Calculated properties

* MgTaN2 (P4/mmm), (110) surface, 10.9 Å film: LDA DOS near EF (about ±0.2 eV) 0.176 states/eV per atom
* trigonal HfSeTe (No. 156), nanosheet, 1 layer thick: optB88-vdW DOS near EF (about ±0.2 eV) 0.158 states/eV per atom
* tetragonal tungsten hemiboride (101) (No. 140), 9.1 Å slab: PBEsol DOS near EF (about ±0.2 eV) 0.612 states/eV per atom
* orthorhombic AgPbSn (110) (No. 69), 9.9 Å slab: PBEsol (remark: doubtful) DOS near EF (about ±0.2 eV) 0.450 states/eV per atom
* orthorhombic RuAl2N3 (010) (No. 59), 6.2 Å slab: PBE DOS near EF (about ±0.2 eV) 0.571 states/eV per atom
* tetragonal ordered Ta2Se0.5S0.5 (No. 99), nanosheet, 2-layer slab: LDA DOS near EF (about ±0.2 eV) 0.567 states/eV per atom
* orthorhombic PtNi2 (001) (No. 71), 15.5 Å slab: r2SCAN DOS near EF (about ±0.2 eV) 1.135 states/eV per atom, degree of spin polarisation around EF -74.44 %, maximum local spin moment 1.066 Bohr magnetons
* Ni (Fm-3m), (111) surface, 4.1 Å film: WC DOS near EF (about ±0.2 eV) 1.861 states/eV per atom, degree of spin polarisation around EF -80.69 %, maximum local spin moment 0.750 Bohr magnetons
* tetragonal LaC2 (I4/mmm), (001) surface, 13.1 Å film: LDA DOS near EF (about ±0.2 eV) 0.312 states/eV per atom
* monoclinic Cu2Al3 (No. 12): PBE+D3(BJ) DOS near EF (about ±0.2 eV) 0.308 states/eV per atom
* hexagonal lutecium (0001) (No. 194), 13.4 Å slab: PBE DOS near EF (about ±0.2 eV) 2.022 states/eV per atom
* orthorhombic PtPdSi2 (100) (No. 31), 7.1 Å slab: PBE DOS near EF (about ±0.2 eV) 0.382 states/eV per atom
* cubic MnZn (110) (No. 221), 4.2 Å slab: LDA DOS near EF (about ±0.2 eV) 1.446 states/eV per atom, degree of spin polarisation around EF -61.44 %, maximum local spin moment 3.526 Bohr magnetons
* L12 Fe3Pt (111), 4.3 Å slab: PBE DOS near EF (about ±0.2 eV) 1.216 states/eV per atom, degree of spin polarisation around EF -61.86 %, maximum local spin moment 2.894 Bohr magnetons
* tetragonal YTiGe (No. 129): PBEsol DOS near EF (about ±0.2 eV) 1.067 states/eV per atom
* FeCoB (Ima2), (010) surface, 5.0 Å film: PBE DOS near EF (about ±0.2 eV) 0.847 states/eV per atom, degree of spin polarisation around EF -49.67 %, maximum local spin moment 2.538 Bohr magnetons
* TiFeS2 (P-3m1): AM05 DOS near EF (about ±0.2 eV) 0.800 states/eV per atom, average electron speed at the Fermi level 2.251 10⁵ m/s, degree of spin polarisation around EF -56.78 %, maximum local spin moment 2.491 Bohr magnetons
* CsCl-type ScRu (110), 13.6 Å slab: LDA DOS near EF (about ±0.2 eV) 0.877 states/eV per atom
* tetragonal ScHfCu2 (110) (No. 123), 4.5 Å slab: r2SCAN DOS near EF (about ±0.2 eV) 1.131 states/eV per atom
* orthorhombic TaWGeSi3 (010) (No. 38), 9.2 Å slab: PBE DOS near EF (about ±0.2 eV) 0.565 states/eV per atom
* ThPd (Pnma), (001) surface, 8.7 Å film: r²SCAN+SOC (remark: doubtful) DOS near EF (about ±0.2 eV) 1.042 states/eV per atom
* rhombohedral Hf3N2 (11-20) (No. 160), 8.0 Å slab: PBE DOS near EF (about ±0.2 eV) 0.640 states/eV per atom
* C54 titanium disilicide (001), 4.3 Å slab: PBEsol DOS near EF (about ±0.2 eV) 0.778 states/eV per atom
* orthorhombic HfNiSi2 (No. 31): r2SCAN DOS near EF (about ±0.2 eV) 0.251 states/eV per atom
* orthorhombic TiVSi4 (No. 22): PBEsol DOS near EF (about ±0.2 eV) 0.337 states/eV per atom
* InAu2BiSb2 (R3m), (11-20) surface, 7.0 Å film: PBE DOS near EF (about ±0.2 eV) 0.440 states/eV per atom
* vanadium disilicide, slab model of the (0001) surface, ~8 Å thick, outermost V replaced by Ti: PBE (remark: doubtful) DOS near EF (about ±0.2 eV) 0.755 states/eV per atom
* D022-TiGa3 (I4/mmm), (100) surface, 7.5 Å film: WC DOS near EF (about ±0.2 eV) 0.728 states/eV per atom
* Ag2CuSb (Pmn21): PBEsol DOS near EF (about ±0.2 eV) 0.240 states/eV per atom
* 3R-calcium disilicide (10-11), 6.5 Å slab: LDA DOS near EF (about ±0.2 eV) 0.413 states/eV per atom
* orthorhombic W3Ge2Si4 (100) (No. 42), 4.6 Å slab: PBE DOS near EF (about ±0.2 eV) 0.692 states/eV per atom
* 1T-PtSe2 (P-3m1): PBE DOS near EF (about ±0.2 eV) 0.243 states/eV per atom